With PW6B95-D3(BJ)//ωB97X-D3(BJ), we obtain for the pre-reaction complex of the gas-phase oxidative addition NiCl2 + CH3OH → NiH(CH3O)Cl2 (triplet state) (remark: not checked against measurements) a ΔH(298 K) relative to separated reactants of -87.5 kJ mol⁻¹.
Calculations on the product complex of the gas-phase reaction MoH2Cp2 + Si(NH2)4 → MoH2(NH2)Cp + Si(NH2)3(cyclo[CHCHCHCHCH]) (singlet; second reactant: a molecular model of an amino group; surface modeled: silicon nitride) with PBE0-D3(BJ)//ωB97X-D3(BJ) (remark: not checked against measurements) yield a ΔH(298 K) relative to separated reactants of 172.7 kJ mol⁻¹.